Simulation summary

At the r2SCAN molecular dynamics level, the recoil ejection of I from the surface of I-modified H-Si(111) (originally one H on each top Si, 5.2 I/nm² in place of H) (outermost I atom with 1 I-Si bond to the surface, 3.7 eV recoil along the outward surface normal, 1.15 nm² cell, 0 K, single trajectory) shows a maximum attractive force on the departing I atom of 1.91 eV/Å, an outward normal displacement of I at peak force of 0.75 Å, an outgoing angle θ_out measured from the normal as the I gets clear of the surface of 5 deg, a lateral kinetic energy of the I atom as it clears the surface of 0.00 eV, an E_kin of the slab at the instant the ejected I clears the surface of 0.75 eV and a maximum atomic displacement in the slab as the I atom clears the surface of 0.18 Å.